Computed values

α-cristobalite SiO₂(101) surface with 4.9 single silanol groups per nm², band of the O-H stretch of OH bonded to Si (one mode per cell) at the reacting site after the step Si-O-H* + HfCl4 → Si-O-HfCl3* + HCl (earlier: SiCl4 binds at O-H and loses Cl as HCl, then H2O replaces the grafted group's Cl with OH, releasing HCl (three times)), 1.6 nm² supercell | PBEsol (remark: not checked against measurements; the product may have lower forms) | surface-normal component of the infrared intensity per cell 43 km/mol
β-Si3N4(0001) with 6.0 NH2 and 6.0 NH per nm², band of the N-H stretch of weakly hydrogen-bonded NH bonded to two Si (one mode per cell) at the reacting site after the step N-H* + SiHCl3 → N-SiHCl2* + HCl, 1.5 nm² cell | PBEsol (remark: not checked against measurements; the product may have lower forms; rough, from few k-points) | IIR per cell (in-plane, x + y) 110 km/mol
Si(100)-(2×1):H with one H bonded to each Si of every dimer, band of the bend of CH bonded to two C and Hf (mixed with the C-C stretch of CH bonded to two C and Hf; the highest in wavenumber of 6 such; one mode per cell) at the reacting site after the step Si-H* + Hf(MeCp)2Me(OMe) → Si-Hf(MeCp)2(OMe)* + CH4, 1.2 nm² supercell | PBEsol (remark: not checked against measurements; the product may have lower forms; rough, from few k-points) | IIR per cell (in-plane, x + y) 5.6 km/mol